First-principles data

[HSE06 hybrid DFT] ScZr3In3 in P63/m, (0001) surface, 7.3 Å film (remark: doubtful: it includes the strain energy of another functional's geometry): E_surf = 1.3 J m⁻²
[r²SCAN+D3(BJ)-ATM] monoclinic ordered Ga0.4Al0.6As0.2Sb0.8 in Cm, (010) surface plane, 4.3 Å slab: E_surf = 0.6 J m⁻²